First-principles data

- Mo growth on Mo(110) by thermal ALD, half-cycle A: MoCl5, half-cycle B: Si2H6, doses: 10 Pa for 2 s then 100 Pa for 10 s, with 5 s purges: a mean-field microkinetic model on optB88-vdW//rev-vdW-DF2 (worse than guessing on published processes) (remark: this model missed its lab check; some by-products' volatility is assumed; no growth of Mo; that may be false, as this functional puts deposition too far uphill; a gap in growth may be false, as a full layer can jam in the model) net Mo deposition per ALD cycle at 100 °C 0.00 atoms/nm², net Mo deposition per ALD cycle at 200 °C 0.00 atoms/nm²